a free-standing (111) film of 6 cation layers cut from monoclinic (P21/c) ZrO2 (bare, doped with 2 Y for Zr and 1 O vacancy per 49 Å² cell, dopants in the second cation layer) was studied in r2SCAN+rVV10 (remark: not checked against measurements), where its solution energy with chemical potentials set by bixbyite-type Y2O3 and m-ZrO2 equals 0.119 eV per Y and its E_vac offset change vs. undoped film (dopant-side face − far face) equals -0.74 eV.
Within harmonic transition-state theory on optB88-vdW//rev-vdW-DF2, the AlH(CH3)Cl* → Al(CH3)Cl* + H* step on a η2-CuAl(001) slab with Al/Cu termination, Miller indices referred to axes b < c < a (remark: the same calculation in rev-vdW-DF2 missed its lab check on barriers) is found to have a log10(k_1/s⁻¹), forward step, T = 200 °C of 5.5, a log10(k_1/s⁻¹), forward step, T = 300 °C of 6.9, a log10(k_1/s⁻¹), forward step, T = 400 °C of 7.9, a log₁₀(k_−1/s⁻¹), reverse step, per site with θ = 1 for each reacting adsorbate, T = 300 °C of 8.3 and a log10 of the fraction of gas-phase collisions with the surface that lead to reaction at 300 °C of 0.0.
Within RPBE on r2SCAN geometries, interstitial Na in Ta2C [P-3m1] (remark: not checked against measurements) is found to have a solution energy of Na relative to bulk Na of 8.51 eV.
Within rev-vdW-DF2, the band of the skeletal bend at C bonded to three C and Ru (the higher in wavenumber of 2 such; one mode per cell) at the reacting site after the step Ru(dmbd)(CO)3 → Ru(dmbd)(CO)2* + CO (dmbd = 2,3-dimethylbutadiene) on hydroxyl-terminated α-Al2O3(0001) (15.3 μ-OH/nm²) (simulation cell of 1.4 nm²) (remark: such values missed their lab check in r2SCAN+rVV10; the product may have lower forms) is found to have a band position (harmonic approximation) of 600 cm^-1.
Within r2SCAN+rVV10, the band of the Si-O stretch of O bonded to Hf and Si (one mode per cell) at the reacting site after the step O-H* + Hf(NMe2)4 → O-Hf(NMe2)3* + HNMe2 on β-phase Si3N4 (0001) surface with areal densities of 6.0 OH/nm² and 6.0 NH/nm² (simulation cell of 1.5 nm²) (remark: not checked against measurements; the product may have lower forms) is found to have an absolute IR intensity A per cell (E-field perpendicular to the surface) of 160 km/mol.
Within PBEsol on rescaled r2SCAN geometries, cleavage fracture on a (100) plane decorated with Zr_Cu substitutional defects in cubic Cu [Fm-3m] (Zr areal density 3.92 nm⁻², i.e. 1 per 4 in-plane primitive cells, uncharged cell, interlayer spacing 1.79 Å at the cut) (remark: not checked against measurements) is found to have an ideal work of separation to form two relaxed surfaces of 3.35 J m-2.
Within ωB97M-V/SMD//B3LYP-D4, the aqueous cleavage of the Y-O bond of Y(OH)F(H2O)-OY(OH)2(H2O) (a cluster model of Y2O3) by acid hydrolysis with H3O⁺ (3 further explicit waters, etchant at 1 mol/L, hydrolysis) (remark: this method missed its lab check; includes the metal's uptake of water; the metal may hold too few waters; forms with a further bridge, which can be much lower, were left out) is found to have a ΔE_elec of the reactant complex vs. separated reactants of -219.8 kJ mol⁻¹.
Within optB88-vdW//rev-vdW-DF2, the reaction Ni(CH2CHCH2)(Cp)* → Ni(CH2CCH2)(Cp)* + H* on Ni-terminated δ-Ni2Si(100) (axes b < a < c) precovered with 5.7 CH3 per nm² (A = 1.05 nm²) (remark: the same calculation in rev-vdW-DF2 missed its lab check on clean surfaces' barriers; the layer rearranges into a higher form than its reference, and a lower one may exist) is found to have an activation energy (E_a) relative to the adsorbed reactant state of 0.86 eV.
A Zn atom (neighbours O at 1.90, 1.93 and 2.01 Å; H at 1.82 Å; nearest metal Zn at 2.85 Å; 1.82 Å from the defect) at an O vacancy holding one H (charge +1; as H on metal; the missing O was bonded to 2 In and 2 Zn; nearest metals Zn at 2.0 Å, In at 2.2 Å, Zn at 2.3 Å, In at 2.4 Å and In at 2.8 Å) in non-crystalline In-Zn oxide of metal composition In:Zn = 1:5 was studied in r2SCAN (remark: such values missed their lab check; a learned potential made the glass), where its nuclear quadrupole coupling constant C_Q of ⁶⁷Zn equals -25.9 MHz and its asymmetry parameter η of the electric field gradient tensor equals 0.50.
Within HSE06, the S–vacancy complex (SC–VC) in 4H-SiC [P63mc] (lowest formation energy configuration for each q) (remark: not checked against measurements) is found to have an algebraically smallest eigenvalue of P_ij, the elastic dipole tensor, in the 0 charge state (positive if the crystal expands) of -7.6 eV, a P_2 (q = 0), elastic dipole tensor eigenvalue with P_1 ≤ P_2 ≤ P_3 (positive for expansion) of 18.9 eV and a highest principal component of the elastic dipole tensor, P_max (charge state 0, positive for expansion of the host) of 23.1 eV.
Within PBEsol on HSE06 geometries, Al on Si's site next to Sn on Si's site in α-quartz SiO2 [P3221] (charge 0, spin 1/2, about C1 symmetry, nucleus: Si with 4 O at 1.60 to 1.62 Å, 4.62 Å from the atom with the most spin) (remark: HSE06, which gave the structure, may spread the hole too far) is found to have a net unpaired spin inside the atomic Voronoi polyhedron of 0.000 electrons.
interstitial H near the interface of HfO2 on In-terminated InAs(001) (2.1 Å into the InAs from interface 1, the upper cation-terminated (001) face of InAs against HfO2, bonded to 1 As at charge +1, bonded to 1 In at charge -1) was studied in HSE06 (remark: one site in one model), where its net spin magnetic moment in charge state 0 equals 1 Bohr magnetons, its distance from the H atom to its nearest bonded neighbor, As, in the 0 charge state equals 1.561 angstrom, its intrinsic atomic orbital (IAO) partial charge of H in charge state 0 equals -0.03 e and its largest local magnetic moment by Hirshfeld analysis, on In, charge state 0 equals 0.26 Bohr magnetons.
InAs [F-43m] (under a constant hydrostatic tension of 2 GPa, in shear on (111) along [11-2], other stresses relaxed, stress and strain counted from the hydrostatic state) was studied in PBEsol, where its Cauchy shear stress τ under 21% shear deformation equals 2.97 GPa, its Cauchy shear stress τ under 24.5% shear deformation equals 3.20 GPa, its Cauchy shear stress τ under 28% shear deformation equals 3.38 GPa, its Cauchy shear stress τ under 31.5% shear deformation equals 3.48 GPa, its Cauchy shear stress τ under 35% shear deformation equals 3.49 GPa and its Cauchy shear stress τ under 38.5% shear deformation equals 3.41 GPa.
Within r2SCAN+rVV10, the reaction Se-Se + HCl → Se-Cl + H-Se of one molecule with one Se-Se bond in amorphous-phase GeSe2 (at one 2.34 Å bond picked for a low transition state and for a low product, with the attacked Se bonded to 1 Se and 1 Ge, and the leaving Se to 1 Se and 1 Ge at an angle of 101° to the bond) (remark: this method missed its lab check on reaction energies; a learned potential made the glass; the attacked bond doesn't fully break; counted from a lower form of the glass) is found to have an energy of reaction from the separated gas molecule and glass, negative when energetically favored of 0.16 eV.
Within r2SCAN molecular dynamics, the recoil ejection of AlO from the surface of aluminum (110) (clean starting surface, added oxygen coverage 1.1 nm⁻²) (outward normal recoil on the AlO moiety as a whole, bridging ligands shared with neighbours included, surface coordination 6 Al-Al/2 O-Al, Al 0.43 Å down from the highest atom, 0.90 nm² surface cell, 0 K, 6.105 eV, one trajectory, ejecta defined as the kicked atoms with ligands still bound, less any that have separated) is found to have a total on-site magnetic moment of the departing fragment's atoms at 103.42 fs of 0.00 Bohr magnetons, a total on-site magnetic moment of the departing fragment's atoms at 127.47 fs of 0.00 Bohr magnetons and a total on-site magnetic moment of the departing fragment's atoms at 186.27 fs of 0.00 Bohr magnetons.
Within r2SCAN, an O atom (bonded to 3 In and 1 Zn; 3.02 Å from the defect) at an O vacancy (charge +2; the missing O was bonded to 1 In and 2 Ga; nearest metals Ga at 1.9 Å, Ga at 2.1 Å, In at 2.1 Å, In at 3.3 Å and Ga at 3.5 Å) in a-InGaZnO (In:Ga:Zn = 3:2:1) (remark: such values missed their lab check; a learned potential made the glass; includes a lasting rearrangement of the glass) is found to have a ¹⁷O quadrupolar coupling constant C_Q of 3.42 MHz and an asymmetry parameter η of the electric field gradient tensor of 0.23.
Within RPBE on rescaled r2SCAN geometries, a suspended 0.65 nm diameter [111]-oriented nanowire of cubic TaN [Fm-3m] (24-atom Ta12N12 repeat unit, axial transport at 300 K) (remark: not checked against measurements; partly reconstructed from the ideal cut; functionals differ widely on its moments; gapped, so only thermal carriers conduct and the value is very unsure) is found to have a ballistic conductance G_b of 0.0183 G₀, a ballistic conductance per unit area of 0.0042 ×10¹⁵ S/m², a ballistic conductance per unit area relative to bulk of 0.0025 and a bulk-normalized conductivity (CRTA, same τ as bulk) of 0.0002.
Within r2SCAN, Si (Fd-3m) with Ti on 1.56% of the Si sites (7.7×10²⁰ cm⁻³) (periodic array of neutral dopants, at the undoped r2SCAN lattice, no spin-orbit coupling) (remark: not checked against measurements) is found to have a no. of free carriers per dopant (host conduction or valence band) of 0.00.
Within PBEsol ΔSCF on r2SCAN+rVV10 geometries, a C atom (in C6H18N3Ti; bonded to 3 H and N; one of 6 alike) of the adsorbed product of the step Ti(NMe2)4 → Ti(NMe2)3* + NMe2* on W(110)-(2×1) with 0.5 ML of O in threefold hollow sites (coverage 0.88 × 10¹⁴ cm⁻²) (remark: not checked against measurements; the product may have lower forms) is found to have a core-level C 1s binding-energy shift (relative to C bonded to 3 H and N in gaseous Ti(NMe2)4, a mean over 8 such atoms, after adding the adsorbate-free surface's work function) of -0.51 eV.
Within ωB97X-D3(BJ), the product-complex minimum on the gas-phase potential energy surface for the protolysis MoCl4F + HF → MoCl3F2 + HCl (calculated as a doublet) is found to have a ΔS with respect to the free reactants at 298 K and 1 bar of -123.9 J/(mol K), a Hirshfeld fragment charge (first reactant) of 0.04 e and a summed atomic spin populations Σρ_spin of the reactant 1 fragment of 1.00.
Within PBEsol on r2SCAN geometries, In impurity in cubic ScAl [Pm-3m] (chemical-potential range limited by precipitation of the pure elements or by vacancies forming spontaneously, without other compounds as competing phases) (remark: the same calculation in r2SCAN missed its lab check; this route is in doubt) is found to have a Q (V_Sc mechanism, equilibrium, Sc-rich, from the most stable site) of 4.77 eV, an activation energy for Al-vacancy-mediated diffusion at equilibrium under Sc-rich conditions, referenced to the most stable site of 3.10 eV, an activation energy for Sc-vacancy-mediated diffusion at equilibrium under Al-rich conditions, referenced to the most stable site of 1.97 eV and a Q (V_Al mechanism, equilibrium, Al-rich, from the most stable site) of 4.04 eV.
The Mg–Li complex (Mg_Ga–Li_i) in GaN (charge 0, atom: Mg with 4 N at 1.96 to 2.11 Å and 1 Li at 2.30 Å, part of the defect) was studied in r2SCAN ΔSCF (remark: such values missed their lab check, which had only other elements; the frozen core may make Mg's shifts 10 to 20% too large), where its ΔE_B(Mg 2p) relative to Mg_Ga (q = -1) equals 0.65 eV, its initial-state contribution to the Mg 2p core-level shift relative to substitutional Mg on the Ga site in charge state -1 equals 0.71 eV and its final-state screening term in ΔE_B(Mg 2p) relative to Mg_Ga(q = -1) equals -0.06 eV.
An O atom (bonded to 2 In and 2 Ga at 2.00 to 2.16 Å) in non-crystalline In-Ga oxide of metal composition In:Ga = 3:1 (defect-free, melt-quenched sample 6) was studied in LAK on r2SCAN geometries (remark: such values missed their lab check; a learned potential made the glass), where its ¹⁷O quadrupolar coupling constant C_Q equals -1.51 MHz.
An O atom (bonded to 3 In and 1 Ga; 2.95 Å from the defect) at an O vacancy holding one H (charge +1; as H on metal; the missing O was bonded to 1 In and 2 Ga; nearest metals Ga at 1.9 Å, In at 2.3 Å, Ga at 2.5 Å, Ga at 2.8 Å and Ga at 3.5 Å) in non-crystalline In-Ga oxide of metal composition In:Ga = 1:2 was studied in LAK on r2SCAN geometries (remark: such values missed their lab check; a learned potential made the glass), where its ¹⁷O quadrupolar coupling constant C_Q equals -1.45 MHz.
Within HSE06 + one-dimensional multiphonon theory, interstitial C in monoclinic ZrO2 [P21/c] (net spin 1 μB at charge -1 and 0 μB at charge -2, in a metastable form at charge -2) (remark: one charge is never the lowest (negative U); such values missed their lab check badly, and real capture can be far faster) is found to have a direct multiphonon-emission cross section for conduction-band electron capture at room temperature, q = -1 of 1.1e-17 cm², a direct multiphonon-emission cross section for conduction-band electron capture at 150 K, q = -1 of 2.5e-18 cm², a direct multiphonon-emission cross section for conduction-band electron capture at 450 K, q = -1 of 2.4e-17 cm², a direct multiphonon rate coefficient for electron capture at room temperature into the defect with initial charge q = -1 of 7.7e-11 cm³/s and an activation energy of the electron capture cross-section near 300 K, charge state -1 of 0.05 eV.
Within optB88-vdW//rev-vdW-DF2, Si3H8(a) → SiH3SiH2SiH2(a) + H(a) on Si-terminated NbSi2(10-12) predosed to a coverage of 6.5 Br atoms/nm² (A = 1.53 nm²) (remark: the same calculation in rev-vdW-DF2 missed its lab check on clean surfaces' barriers; the surface itself rearranges; the layer rearranges into a higher form than its reference, and a lower one may exist; the barrier may be far too high, as the top wasn't joined to the reactant; getting through the layer probably has a higher barrier; no saddle, as the path falls straight to the products) is found to have an energy of the highest point on the proposed path relative to the gas-phase reactant of 0.13 eV.
Within PBEsol ΔSCF on r2SCAN+rVV10 geometries, a surface Hf atom (bonded to 6 O, and to O of the adsorbate; 1.1 Å below the adsorbate-free surface's top heavy atom) beside adsorbed atomic O on hydroxylated monoclinic HfO2(001) surface (7.6 bridging OH/nm²) (coverage 0.95 × 10¹⁴ cm⁻²) (remark: its lab check passed, but had no case like this; less sure for a transition metal in a compound) is found to have a XPS chemical shift of Hf 4f7/2 from the substrate component of 0.12 eV.
Within r2SCAN, Se on N's site in wurtzite AlN [P63mc] (net spin 0 μB at charge +1 and 1 μB at charge 0) is found to have a total mass-weighted distortion ΔQ (+1/0) of 2.04 amu^½ Å and a largest atom displacement on changing charge state, +1/0 of 0.20 angstrom.
orthorhombic ZrSi2 [Cmcm] (C49 (axes c < a < b), relaxed uniaxial tension in the [100] direction) was studied in r2SCAN (remark: past the first instability in r2SCAN), where its strain energy at 10% tensile strain equals 90.2 meV/atom, its strain energy at 12.5% tensile strain equals 134.5 meV/atom, its strain energy at 15% tensile strain equals 184.5 meV/atom, its strain energy at 17.5% tensile strain equals 238.6 meV/atom, its strain energy at 20% tensile strain equals 295.5 meV/atom and its strain energy at 22.5% tensile strain equals 353.7 meV/atom.
Within RPBE//rev-vdW-DF2, SiCl4* → SiCl3* + Cl* on CsCl-type RuSi(110), Ru/Si termination, 3.1 PF3 per nm² precoverage (A = 0.97 nm²) (remark: DFT didn't follow the whole path; the reactant is unbound in this method, so this means little) is found to have an activation energy (E_a) relative to the adsorbed reactant state of 2.08 eV.
Within rev-vdW-DF2, Al(CH3)2Cl adsorbed on Al/Sc-terminated Al3Sc(111) precovered with 2.5 Me-amd per nm² (2.03 nm² cell, Me-amd: N,N'-dimethylacetamidinate) (remark: this method missed its lab check on clean surfaces; an adsorbed state may be short-lived; the clean surface's cell may differ in width; it binds differently on the clean surface) is found to have an adsorption energy penalty vs. the clean surface (positive = weaker binding) of 0.24 eV.
Within RPBE, cubic CoAl [Pm-3m] (stretched along [221], otherwise unconstrained) is found to have a σ_true at 15% tensile strain of 25.0 GPa.